Calculations on O on Hf(0001) with HSE06 (free layers: 2, layers: 4) yield an adsorption energy E_ads of O at 1/4 monolayer of -6.25 eV and an adsorption-induced work-function shift ΔΦ at θ = 1/4 ML of -0.49 eV.

Calculations on a Σ5(210) CSL boundary in Rh decorated with F at interstice no. 1 with DFT (r2SCAN) yield a GB segregation energy E_seg per defect of -1.56 eV, an excess volume per unit area of 0.798 Å and a specific resistance of 0.4881 fΩ m².